Relaxed structures from a DFT study of CHC(CH)O adsorbed on Al/Ru-terminated RuAl(110)

They can include metastable forms and reference structures, such as a clean host or a free molecule. Learned potentials proposed many of the starting structures, and made any amorphous part.

A slab (Al32C3H2ORu32), relaxed in rev-vdW-DF2 with the first 32 atoms held:
70
Lattice="10.3674 0 0 -3.4558 9.7744 0 0 0 22.5" pbc="T T F"
Ru 0.864 1.222 6
Al 3.456 1.222 6
Ru 6.048 1.222 6
Al 8.639 1.222 6
Al 0 3.665 6
Ru 2.592 3.665 6
Al 5.184 3.665 6
Ru 7.776 3.665 6
Ru -0.864 6.109 6
Al 1.728 6.109 6
Ru 4.32 6.109 6
Al 6.912 6.109 6
Al -1.728 8.553 6
Ru 0.864 8.553 6
Al 3.456 8.553 6
Ru 6.048 8.553 6
Al 0 0 8.116
Ru 2.592 0 8.116
Al 5.184 0 8.116
Ru 7.776 0 8.116
Ru -0.864 2.444 8.116
Al 1.728 2.444 8.116
Ru 4.32 2.444 8.116
Al 6.912 2.444 8.116
Al -1.728 4.887 8.116
Ru 0.864 4.887 8.116
Al 3.456 4.887 8.116
Ru 6.048 4.887 8.116
Ru -2.592 7.331 8.116
Al 0 7.331 8.116
Ru 2.592 7.331 8.116
Al 5.184 7.331 8.116
Ru 0.866 1.223 10.201
Al 3.457 1.215 10.212
Ru 6.044 1.234 10.219
Al 8.647 1.217 10.225
Al -0.006 3.663 10.212
Ru 2.582 3.65 10.184
Al 5.192 3.66 10.24
Ru 7.764 3.665 10.218
Ru -0.85 6.109 10.219
Al 1.722 6.114 10.241
Ru 4.331 6.124 10.184
Al 6.919 6.111 10.212
Ru 0.869 8.54 10.219
Al -1.734 8.557 10.225
Al 3.456 8.56 10.212
Ru 6.047 8.551 10.201
Al 3.457 4.887 12.12
Al 0.002 -0.001 12.338
Ru 2.615 0.023 12.306
Al 5.185 0 12.347
Al 1.717 2.426 12.325
Al 6.954 2.414 12.307
Ru -0.848 2.471 12.306
Al -1.726 4.886 12.347
Al 5.198 7.348 12.324
Ru 7.763 7.302 12.305
Al -0.039 7.359 12.308
Ru 4.3 9.751 12.306
Ru 4.303 2.479 12.408
Ru 0.905 4.881 12.409
Ru 6.011 4.893 12.406
Ru 2.612 7.297 12.407
C 4.569 4.107 13.758
C 2.355 5.672 13.758
C 3.467 4.895 14.498
H 5.191 3.663 14.554
H 1.73 6.111 14.555
O 3.474 4.906 15.717

A slab (Al32C3H2ORu32), relaxed in rev-vdW-DF2 with the first 32 atoms held:
70
Lattice="10.3674 0 0 -3.4558 9.7744 0 0 0 22.5" pbc="T T F"
Ru 0.864 1.222 6
Al 3.456 1.222 6
Ru 6.048 1.222 6
Al 8.639 1.222 6
Al 0 3.665 6
Ru 2.592 3.665 6
Al 5.184 3.665 6
Ru 7.776 3.665 6
Ru -0.864 6.109 6
Al 1.728 6.109 6
Ru 4.32 6.109 6
Al 6.912 6.109 6
Al -1.728 8.553 6
Ru 0.864 8.553 6
Al 3.456 8.553 6
Ru 6.048 8.553 6
Al 0 0 8.116
Ru 2.592 0 8.116
Al 5.184 0 8.116
Ru 7.776 0 8.116
Ru -0.864 2.444 8.116
Al 1.728 2.444 8.116
Ru 4.32 2.444 8.116
Al 6.912 2.444 8.116
Al -1.728 4.887 8.116
Ru 0.864 4.887 8.116
Al 3.456 4.887 8.116
Ru 6.048 4.887 8.116
Ru -2.592 7.331 8.116
Al 0 7.331 8.116
Ru 2.592 7.331 8.116
Al 5.184 7.331 8.116
Ru 0.857 1.216 10.209
Al 3.452 1.226 10.24
Ru 6.046 1.22 10.22
Al 8.646 1.232 10.228
Al -0.002 3.645 10.217
Al 5.164 3.642 10.197
Ru 2.583 3.663 10.2
Ru -0.843 6.121 10.183
Al 1.747 6.12 10.203
Ru 4.346 6.1 10.195
Al 6.934 6.137 10.239
Al 3.441 8.547 10.197
Al -1.735 8.554 10.214
Ru 0.855 8.551 10.208
Ru 6.043 8.555 10.217
Ru 7.756 3.676 10.282
Al -1.572 4.988 12.233
Al 5.142 0.018 12.336
Al 10.361 0.007 12.331
Al 1.755 2.389 12.311
Ru -0.859 2.453 12.336
Ru 4.315 2.506 12.341
Ru 0.956 4.853 12.269
Al 3.439 4.938 12.298
Al 5.139 7.339 12.286
Ru 2.57 7.364 12.297
Ru -0.896 9.718 12.313
Ru 4.326 9.709 12.29
Al 6.914 2.294 12.399
Ru 5.958 4.949 12.378
Al -0.002 7.316 12.353
Ru 7.755 7.263 12.493
O 8.608 4.009 13.776
C 6.218 3.471 13.932
C 7.027 5.857 13.925
C 7.303 4.416 14.03
H 5.428 3.462 14.691
H 6.452 6.328 14.738

A slab (Al32C3H2ORu32), relaxed in rev-vdW-DF2 with the first 32 atoms held:
70
Lattice="10.3674 0 0 -3.4558 9.7744 0 0 0 22.5" pbc="T T F"
Ru 0.864 1.222 6
Al 3.456 1.222 6
Ru 6.048 1.222 6
Al 8.639 1.222 6
Al 0 3.665 6
Ru 2.592 3.665 6
Al 5.184 3.665 6
Ru 7.776 3.665 6
Ru -0.864 6.109 6
Al 1.728 6.109 6
Ru 4.32 6.109 6
Al 6.912 6.109 6
Al -1.728 8.553 6
Ru 0.864 8.553 6
Al 3.456 8.553 6
Ru 6.048 8.553 6
Al 0 0 8.116
Ru 2.592 0 8.116
Al 5.184 0 8.116
Ru 7.776 0 8.116
Ru -0.864 2.444 8.116
Al 1.728 2.444 8.116
Ru 4.32 2.444 8.116
Al 6.912 2.444 8.116
Al -1.728 4.887 8.116
Ru 0.864 4.887 8.116
Al 3.456 4.887 8.116
Ru 6.048 4.887 8.116
Ru -2.592 7.331 8.116
Al 0 7.331 8.116
Ru 2.592 7.331 8.116
Al 5.184 7.331 8.116
Ru 0.862 1.223 10.223
Al 3.442 1.214 10.225
Ru 6.024 1.221 10.204
Al 8.646 1.204 10.213
Al 5.175 3.638 10.22
Al 0.019 3.665 10.213
Ru 2.607 3.661 10.226
Ru 7.788 3.657 10.174
Ru -0.871 6.131 10.204
Al 1.726 6.065 10.164
Al 6.934 6.126 10.22
Ru 6.057 8.54 10.226
Al -1.725 8.569 10.225
Al 3.496 8.569 10.164
Ru 4.337 6.097 10.269
Ru 0.89 8.534 10.264
Ru 2.367 7.49 12.17
Ru 2.553 0.028 12.329
Al 7.003 2.342 12.277
Ru -0.822 2.414 12.289
Ru 6.311 4.701 12.341
Al -1.601 4.835 12.277
Ru 0.872 4.945 12.295
Ru 4.268 9.747 12.295
Al 5.106 0.173 12.383
Al 1.753 2.483 12.38
Al 3.366 5.008 12.372
Al -0.19 7.346 12.383
Al 5.039 7.375 12.372
Al 6.883 9.738 12.38
Ru 4.335 2.651 12.491
Ru 7.585 7.248 12.491
O 4.184 6.205 13.697
C 5.175 3.967 13.944
C 6.624 6.017 13.944
C 5.296 5.419 14.042
H 5.638 3.364 14.741
H 7.347 5.782 14.741

A slab (Al32C3H2ORu32), relaxed in rev-vdW-DF2 with the first 32 atoms held:
70
Lattice="10.3674 0 0 -3.4558 9.7744 0 0 0 22.5" pbc="T T F"
Ru 0.864 1.222 6
Al 3.456 1.222 6
Ru 6.048 1.222 6
Al 8.639 1.222 6
Al 0 3.665 6
Ru 2.592 3.665 6
Al 5.184 3.665 6
Ru 7.776 3.665 6
Ru -0.864 6.109 6
Al 1.728 6.109 6
Ru 4.32 6.109 6
Al 6.912 6.109 6
Al -1.728 8.553 6
Ru 0.864 8.553 6
Al 3.456 8.553 6
Ru 6.048 8.553 6
Al 0 0 8.116
Ru 2.592 0 8.116
Al 5.184 0 8.116
Ru 7.776 0 8.116
Ru -0.864 2.444 8.116
Al 1.728 2.444 8.116
Ru 4.32 2.444 8.116
Al 6.912 2.444 8.116
Al -1.728 4.887 8.116
Ru 0.864 4.887 8.116
Al 3.456 4.887 8.116
Ru 6.048 4.887 8.116
Ru -2.592 7.331 8.116
Al 0 7.331 8.116
Ru 2.592 7.331 8.116
Al 5.184 7.331 8.116
Ru 7.746 3.612 10.135
Ru 0.864 1.227 10.217
Al 3.47 1.238 10.221
Ru 6.05 1.229 10.212
Al 8.645 1.198 10.203
Al 0.014 3.645 10.236
Ru 2.566 3.685 10.246
Al 5.173 3.682 10.246
Ru -0.828 6.141 10.22
Al 1.744 6.116 10.226
Ru 4.336 6.115 10.212
Al 6.911 6.121 10.23
Ru 6.035 8.543 10.21
Al -1.735 8.562 10.189
Ru 0.85 8.55 10.225
Al 3.435 8.558 10.224
Al 8.615 4.761 11.984
Ru 7.783 0.028 12.303
Al 10.339 0.02 12.338
Al 1.785 2.422 12.314
Ru 4.352 2.466 12.324
Al 3.527 4.893 12.333
Ru 2.614 7.308 12.302
Al 5.181 7.357 12.311
Ru -0.896 9.761 12.29
Al 6.925 2.441 12.364
Ru 6.187 4.934 12.424
Ru -2.556 7.393 12.36
Al 1.718 9.772 12.351
Ru -0.846 2.447 12.457
Ru 0.818 4.852 12.499
Al 0.012 7.384 12.493
C 8.08 5.766 13.619
C -0.398 3.824 13.939
C -0.854 5.221 13.907
O 0.099 6.172 14.111
H 7.53 5.779 14.576
H 0.163 3.478 14.821
